Computed values

Task: estimate the rev-vdW-DF2 result for an isolated Ti adatom on a freestanding 2H-phase WSe$_{2}$ monolayer biaxially stretched by 4% (remark: depends on the cell's size; the same atoms are lower as another defect; not checked against measurements).
Answer: binding energy of the free neutral atom to the sheet (positive if bound) 2.11 eV